Simulation summary

HSE06 predicts that Pd$_4$Ni$_2$Si$_5$Ge$_3$ in Cm (remark: doubtful: it includes the strain energy of another functional's geometry) has an E$_{mix}$ (ref. Pd$_2$NiGe$_4$ and Pd$_2$NiSi$_4$, both R$\bar{3}$m) of 8.195 meV per atom.